Computed values

Cs2SeHI (P21/m, #11)
functional: r2SCAN+rVV10
electron mass (along c): 0.22 m_e
electron mass (along b): 0.85 m_e
electron mass (normal to the bc plane): 0.92 m_e

orthorhombic tin monoselenide (Pnma, #62)
functional: r2SCAN+rVV10
electron mass (along b): 0.17 m_e
electron mass (along c): 0.19 m_e
electron mass (along a): 0.50 m_e